Computed values

Sr4Cu2N (I4/mmm)
functional: PBEsol
remark: without LO-TO splitting
ω_max(Γ): 283 1/cm

AlNbO4 (Cmmm), at the lattice parameters of TiNbO4
functional: HSE06
wavenumber of the lowest-lying optical phonon at the Brillouin zone centre (negative if imaginary): -50.38 1/cm